compound  symmetry  system  method  remark  result
monoclinic Mg₂In₂O₅  C2/m  -  r2SCAN  -  calculated minimum direct energy gap 2.316 eV
orthorhombic Sn₂CO₆  C222  at 6 GPa  PBE  doubtful  hole effective mass mh* harmonically averaged over directions 4.787 mₑ
α-SnO  P4/nmm  -  rev-vdW-DF2  -  C33 33.13 GPa; C44 27.45 GPa; ν_VRH 0.244
AuCu3O8  Amm2  -  PBE  -  N(E) within ~0.4 eV of EF 0.508 states/eV per atom